Co(cyclo[CCHCHCHCH])Cp adsorbed on Al/Co-terminated CoAl(110) by rev-vdW-DF2 => shortest adsorbate-surface Co-Co bond length 2.41 Å, shortest Co–Al bond length between adsorbate and surface 2.62 Å, shortest C–Co bond length between adsorbate and surface 1.95 Å, shortest C–Al bond length between adsorbate and surface 2.38 Å, largest Co-C bond length inside the adsorbate 2.12 Å, max. C-C bond length (adsorbate) 1.50 Å
CF₂ adsorbed on bare Ti-terminated TiN(111), coverage 1.08 per nm², reacted: split into CF (on Ti) and F (on Ti), 1 C-F bond opened by r2SCAN+rVV10 (remark: this method missed its lab check; the slab's magnetism is unchecked; the slab's magnetism is probably much exaggerated; other products may be lower) => reactive chemisorption energy, gas-phase reference (negative = exothermic) -6.50 eV